a-HfO2 covered by CoIr
functional: r²SCAN
remark: a learned potential made the glass; this method failed a lab check: effective work function on HfO₂
WF_eff: 4.60 eV

a-SiO2 covered by AlNi
functional: r²SCAN
remark: a learned potential made the glass
WF_eff: 4.11 eV
work function Φ of the detached electrode: 4.33 eV
work of adhesion W_ad for rigid separation: 0.669 J/m2

a-Al2O3 covered by Ba3Ni
functional: r²SCAN
remark: a learned potential made the glass; this method failed a lab check: effective work function on HfO₂
WF_eff: 3.27 eV

a-Al2O3 covered by NbRu
functional: r²SCAN
remark: a learned potential made the glass; this method failed a lab check: effective work function on HfO₂
WF_eff: 4.09 eV

a-HfO2 covered by Cr3Zr
functional: r²SCAN
remark: a learned potential made the glass; this method failed a lab check: effective work function on HfO₂
WF_eff: 3.68 eV

BaCd on amorphous Al2O3
functional: r²SCAN
remark: a learned potential made the glass; this method failed a lab check: effective work function on HfO₂
WF_eff: 3.32 eV

Nb3Sb on amorphous ZrO2
functional: r²SCAN
remark: a learned potential made the glass; this method failed a lab check: effective work function on HfO₂
WF_eff: 4.03 eV

a-HfSiO4 covered by WZr
functional: r²SCAN
remark: a learned potential made the glass; this method failed a lab check: effective work function on HfO₂
WF_eff: 3.91 eV

a-SiO2 covered by Sb3Zr
functional: r²SCAN
remark: a learned potential made the glass
WF_eff: 4.44 eV
work function Φ of the detached electrode: 4.48 eV
work of adhesion W_ad for rigid separation: 0.04 J/m2

a-HfO2 covered by Pt3Mo
functional: r²SCAN
remark: a learned potential made the glass; this method failed a lab check: effective work function on HfO₂
WF_eff: 4.72 eV

a-ZrO2 covered by Ca
functional: r²SCAN
remark: a learned potential made the glass; this method failed a lab check: effective work function on HfO₂
WF_eff: 3.55 eV